DFT results

Task: estimate the PBE0-D3(BJ)//ωB97X-D3(BJ) result for the gas-phase reaction Hf(MeCp)2(CH3)2 + Si(NH2)4 → Hf(NHSi(NH2)3)(MeCp)2(CH3) + CH4 (second reactant: a molecular model of an amino group; surface modeled: silicon nitride) (remark: not checked against measurements).
Answer: reaction enthalpy ΔHr (298 K) -114.3 kJ mol⁻¹

Q: What does HSE06 on r2SCAN geometries give for an O atom (bonded to 1 Ga and 3 Zn; 3.75 Å from the defect) at an O vacancy holding one H (charge -1; as H on metal; the missing O was bonded to 1 In and 3 Zn; nearest metals In at 1.4 Å, Zn at 2.2 Å, Zn at 2.4 Å, Zn at 3.0 Å and In at 3.2 Å) in glassy InGaZnO4 (remark: such values missed their lab check; a learned potential made the glass; metals trap two of the electrons, and in HSE06 such forms are almost never as stable as charge +1; includes a lasting rearrangement of the glass; the sign means little, as η is near 1)?
A: The C_Q(¹⁷O) is 3.60 MHz.

Task: estimate the RPBE result for the point defect Al_i in Al3Zr in I4/mmm, #139 (D023 structure) (remark: the same calculation in r2SCAN missed its lab check on diffusion in compounds).
Answer: migration barrier in the basal plane 0.71 eV and Q⊥c (formation plus migration), stoichiometric crystal at 300 °C 2.91 eV

Q: What does r2SCAN-D4//ωB97X-D3(BJ) give for the gas-phase reaction Si(CH3)3(N(CH3)2) + Si(NH2)4 → Si(CH3)3(NHSi(NH2)3) + HN(CH3)2 (second reactant: a molecular model of an amino group; surface modeled: silicon nitride) (remark: not checked against measurements)?
A: The reaction enthalpy ΔHr (298 K) is -14.3 kJ mol⁻¹.

Q: What does RPBE give for an ordered alloy with Ge substituting for 1 of 8 Al atoms in AlN in P63mc, #186 (wurtzite structure, neutral Al7GeN8 cell of symmetry P3m1, in tension along [0001], other stresses relaxed)?
A: The Cauchy stress at 1% tensile strain is 2.46 GPa, the Cauchy stress at 2.5% tensile strain is 6.22 GPa, the Cauchy stress at 5% tensile strain is 12.4 GPa, the Cauchy stress at 7.5% tensile strain is 18.1 GPa, the Cauchy stress at 10% tensile strain is 22.9 GPa and the Cauchy stress at 12.5% tensile strain is 25.9 GPa.

Task: estimate the PBE0-D4//rev-vdW-DF2 result for solid Ru(tmeda)(acac)2 (molecular crystal, space group P-1, 2 formula units per primitive cell) (remark: the same calculation in rev-vdW-DF2 missed its lab check on differences between like compounds).
Answer: static-lattice sublimation energy 112.9 kJ mol⁻¹, heat of sublimation at 298 K (approximated as static energy − 2RT) 107.9 kJ mol⁻¹ and D4 dispersion contribution to the static sublimation energy 129.3 kJ mol⁻¹

Task: estimate the RPBE result for O interstitial at the asymmetric Σ33 (-2 -13 5)/(-3 -3 2) grain boundary in bcc Mo (misorientation angle 33.6°) (site ranked 76 of 90 from the most stable by a learned potential, 0.72 solute atoms per nm²) (remark: not checked against measurements).
Answer: energy change on moving the solute from its most stable site in bulk Mo to this site (negative if bound) -0.51 eV

Q: What does r2SCAN+rVV10 give for the reaction Si-N + NH3 → Si-NH2 + H-N of one molecule with one Si-N bond in hydrogenated amorphous silicon carbon nitride (SiCN:H) with 39 at.% H (model composition Si36N22C28H54) (at one 1.77 Å bond picked for a low transition state, with the attacked Si bonded to 3 N and 1 C, and the leaving N to 3 Si at angles of 118° and 122° to the bond) (remark: this method missed its lab check on reaction energies; the glass is a bond-switching model)?
A: The Gibbs free energy of reaction at 25 °C with each gas at 1 bar is 0.05 eV, the Gibbs free energy of reaction at 400 °C with each gas at 1 bar is 0.66 eV and the Gibbs free energy of reaction at 900 °C with each gas at 1 bar is 1.41 eV.

Task: estimate the transition-state theory on rev-vdW-DF2//r2SCAN+rVV10 result for the reaction O-H* + Hf(OiPr)4 → O-Hf(OiPr)3* + iPrOH (Hf(OiPr)4 = tetraisopropoxohafnium) on methylated a-SiO2 representing SiOCH, with surface densities of 2.8 nm⁻² for Si-CH3 and 1.4 nm⁻² for OH (1.45 nm² cell, gas at 10 Pa) (remark: this method missed its lab check on sticking probabilities; one patch of a glass that a learned potential made; the slab may have a lower form).
Answer: log10 of the site-normalised net rate (s⁻¹) at 150 °C, parallel reactions not considered 4.1, log10 of the site-normalised net rate (s⁻¹) at 250 °C, parallel reactions not considered 4.0, log10 of the site-normalised net rate (s⁻¹) at 350 °C, parallel reactions not considered 3.1 and log10 of the site-normalised net rate (s⁻¹) at 450 °C, parallel reactions not considered 2.0

Task: estimate the r2SCAN+rVV10 result for Mo/Pt(100) (single adatom) (remark: this method missed its lab check on metal adatoms; one such structure, met by chance).
Answer: adsorption energy from the isolated gas-phase atom, surface-incorporated or rearranged configuration -6.479 eV

Q: What does LDA give for Zn,O-codoped wurtzite AlN with 8.33% of the cation sites occupied by Zn and 8.33% of the anion sites by O (stress-free, one quasi-random Al44Zn4N44O4 cell) (remark: the same calculation in r2SCAN+rVV10 missed its lab check)?
A: The electronic dielectric constant in the basal plane is 4.45 and the ion-clamped dielectric constant parallel to c is 4.66.

Q: What does B2GP-PLYP-D3(BJ)//ωB97X-D3(BJ) give for gaseous [CuI]2 (name: copper monoiodide dimer) (remark: not checked against measurements)?
A: The first adiabatic ionization energy is 8.52 eV and the electron affinity (adiabatic, anion rearranged) is 1.33 eV.

Q: What does a collision-limit estimate on PBE0-D3(BJ) give for the gas-phase reaction MnCp(C2H4)(CO)2 → MnCp(C2H4)(CO) + CO (remark: not checked against measurements)?
A: The log10(k∞,max/s⁻¹) at 200 °C is 3.5, the log10(k∞,max/s⁻¹) at 300 °C is 6.2 and the log10(k∞,max/s⁻¹) at 400 °C is 8.2.

Task: estimate the ωB97X-D3(BJ) result for gaseous Si(NH2)⁺ (singlet, cation of: amidosilicon).
Answer: harmonic frequency ω_1 (of 6 modes, lowest first) 570 cm⁻¹, harmonic frequency ω_2 (of 6 modes, lowest first) 664 cm⁻¹, harmonic frequency ω_3 (of 6 modes, lowest first) 1000 cm⁻¹, harmonic frequency ω_4 (of 6 modes, lowest first) 1548 cm⁻¹, harmonic frequency ω_5 (of 6 modes, lowest first) 3490 cm⁻¹ and harmonic frequency ω_6 (of 6 modes, lowest first) 3566 cm⁻¹

Task: estimate the PBE0-D3(BJ) result for the gas-phase reaction RuF5 → RuF4 + F (remark: not checked against measurements).
Answer: heat of reaction, ΔH, at 298 K 248.7 kJ mol⁻¹ and reaction entropy at 298 K and 1 bar 142 J/(mol K)

Task: estimate the ωB97X-D3(BJ) result for gaseous SiMe2(OEt)⁻ (singlet, anion of: ethoxodimethylsilicon).
Answer: Hirshfeld charge q(Si) -0.10 e, charge per CH3 ligand (Hirshfeld) -0.27 e and net Hirshfeld charge on the ethoxide ligand -0.37 e

Q: What does ωB97M-V/C-PCM//B3LYP-D4 give for HF attack on a GeH(SiH3)F-SiH3 cluster representing SiGe with Ge–Si bond rupture in aqueous medium (3 further explicit waters, etchant at 1 mol/L, associative path) (remark: this method missed its lab check)?
A: The ΔG(separated reactants → reactant complex) at 25 °C is 22.4 kJ mol⁻¹, the Gibbs free energy of the intermediate (adduct) relative to the separated reactants at 25 °C is 51.3 kJ mol⁻¹, the Gibbs free energy of TS2 (Ge–Si bond cleavage with H transfer) relative to the separated reactants at 25 °C is 165.1 kJ mol⁻¹ and the Gibbs free energy change from the separated reactants to the product complex at 25 °C is -6.3 kJ mol⁻¹.

Q: What does PBE0-D3(BJ)/SMD//B3LYP-D4 give for the reaction of the OH⁻ anion with InCl2(H2O)–AsH2 (model compound for InAs) that cleaves the In–As linkage in water (3 further explicit waters, etchant at 1 mol/L, hydrolysis) (remark: this method missed its lab check; the metal has fewer neighbors than in many solids, so may react far more easily than its film; the metal may hold too few waters; ωB97M-V's barriers on metals are below measured ones)?
A: The Gibbs free energy of activation ΔG‡ at 25 °C for the greatest climb from the reactants or any previously reached minimum is 110.9 kJ mol⁻¹ and the log₁₀(k_TST/s⁻¹) per bond (25 °C, [etchant] = 1 M) is -6.6.

Task: estimate the optB88-vdW//rev-vdW-DF2 result for adsorbed CHCHCHCC on Al-terminated RuAl(100) (remark: the same calculation in rev-vdW-DF2 missed its lab check).
Answer: E_f (vs. CH4(g), H2(g)) 6.68 eV

Task: estimate the DD-RSH-CAM result for the point defect Re_Ti in anatase O2Ti.
Answer: maximum stable charge state, q_max 3 e and lower end of the stable charge-state range -1 e

Q: What does r2SCAN give for Au_Si–B_Si in Si-I (charge 0, Cs but nearly C3v symmetry, local vibrational mode: the highest of 2) (remark: the ground state's spin is unsure; a nearby empty level may soften the modes too much; another spin is lower in r2SCAN)?
A: The ¹¹B→¹⁰B isotope shift of the harmonic frequency for the defect's B atom is 24.7 cm⁻¹.

Q: What does rev-vdW-DF2 give for the reaction Ti(N(CH3)2)2(NH2)(Cp)* → Ti(N(CH3)2)(NH2)(Cp)* + N(CH3)2* on N/Ti-terminated TiN(100) (remark: this method missed its lab check; the barrier may be too low, as DFT didn't follow the whole path)?
A: The ETS − EIS, with the adsorbed reactant as initial state is 0.40 eV.

Q: What does PBEsol on r2SCAN+rVV10 geometries give for a freestanding Hf0.5Zr0.5O2 membrane with (110) faces and 4 cation layers, derived from the tetragonal P42/nmc polymorph (indexed on a 3.6 × 3.6 × 5.2 Å cell, Hf and Zr in alternate planes, with 2 H2O taken up on each face per 26 Å² cell) (remark: not checked against measurements)?
A: The ΔE vs. bulk m-phase (P21/c) and free H2O at 0 K is -19.3 meV per cation and the polymorph energy of the bulk from which the slab was cut, measured from the monoclinic (P21/c) bulk is 106.6 meV per cation.

Task: estimate the r2SCAN ΔSCF on r2SCAN+rVV10 geometries result for a surface Hf atom (bonded to 6 O, and to N of the adsorbate; 1.8 Å below the adsorbate-free surface's top heavy atom; one of 2 alike) beside reacted Hf(NMe2)4 (split into C6H18HfN3 (on Hf and O) and C2H7N (with H from the slab, with no bond to the surface)) on hydroxylated monoclinic HfO2(-111), with 2.3 terminal OH and 2.3 bridging OH per nm² (coverage 0.76 per nm²) (remark: its lab check passed, but had no case like this; other products may be lower; less sure for a transition metal in a compound).
Answer: XPS chemical shift of Hf 4f7/2 from the substrate component -0.03 eV, Hf 4f7/2 CLS in the initial-state approximation, relative to the substrate peak 0.00 eV and Hf 4f7/2 core-level shift from the substrate line (final-state part only) -0.03 eV

Q: What does B2GP-PLYP-D3(BJ)//ωB97X-D3(BJ) give for gaseous SF5Br (name: bromopentafluorosulfur)?
A: The first adiabatic ionization energy is 11.01 eV.

Task: estimate the B2GP-PLYP-D3(BJ)//ωB97X-D3(BJ) result for gaseous Mo(EtCp)(CO)2 (name: dicarbonyl(ethylcyclopentadienyl)molybdenum) (remark: not checked against measurements).
Answer: vertical electron affinity EA_v 1.61 eV and AEA 1.86 eV

Task: estimate the HSE06 (partly with r2SCAN force constants) + T-matrix and Boltzmann transport result for the point defect Fe_In in bixbyite In2O3 (S6-symmetric In site, charge +2, 3 unpaired electrons, no free-carrier scattering, 1e20 defects/cm³) (remark: the same calculation in r2SCAN missed its lab check on dopants that give free carriers; the defect's scattering is probably a little low; leaves out scattering by the defect's spin or reorientation; the change in the bonds probably reaches beyond the atoms calculated).
Answer: κL at 200 K 18.4 W/(m K), κL at 400 K 8.56 W/(m K) and κL at 600 K 5.88 W/(m K)

Task: estimate the PBEsol on r2SCAN geometries result for the point defect Ru_N in HfN in Fm-3m, #225 (rich limits set by the pure elements or spontaneous vacancies, ignoring other compounds) (remark: not checked against measurements).
Answer: E_sol(Ru), Hf-rich, μ_Ru = E_bulk(Ru) 4.28 eV and E_sol(Ru), N-rich, μ_Ru = E_bulk(Ru) 6.18 eV

Task: estimate the HSE06 result for Cu_Zn–H_i in B4 OZn (charge +1, spin 1/2, about Cs symmetry, nucleus: Zn with 4 O at 1.96 to 2.02 Å, 3.04 Å from the atom with the most spin, mean of 2 alike) (remark: the isotropic part lacks core polarization).
Answer: isotropic hyperfine coupling constant of ⁶⁷Zn -2.24 MHz and ⁶⁷Zn anisotropic hyperfine constant b (A∥ = a + 2b) -0.22 MHz

Task: estimate the r2SCAN-D4//ωB97X-D3(BJ) result for the formation of the MoCl4(NCO)⁺/Cl⁻ ion pair in electron collisions with free MoCl5(NCO) molecules (remark: not checked against measurements).
Answer: thermochemical threshold Eth(0 K) 6.80 eV

Task: estimate the optB88-vdW//r2SCAN+rVV10 result for the reaction HfCp(OMe)3 → Hf(C5H5)(OMe)2* + OMe* (HfCp(OMe)3 = (cyclopentadienyl)trimethoxohafnium) at a full inhibitor layer of acetylacetone (enol) (bound by Hacac → C5H7O2* + ½ H2; 2.7 per nm²) on bare tungsten(110) (1.48 nm² cell) (remark: not checked against measurements).
Answer: apparent barrier (transition state vs. separated reactants) 1.76 eV, energy barrier with respect to the adsorbed state 2.55 eV, inhibitor-induced shift in transition-state energy (inhibited minus uninhibited surface, each at its best site) 4.58 eV and reaction energy before product desorption, relative to the separated reactants 0.39 eV

Q: What does CCSD(T)//ωB97X-D3(BJ) give for the process TiO(g) + e⁻ → Ti(g) + O⁺(g) + 2e⁻ (remark: not checked against measurements; some of this molecule's thresholds have a large triples correction; a ground state's spin is unsure)?
A: The thermochemical threshold Eth(0 K) is 20.32 eV.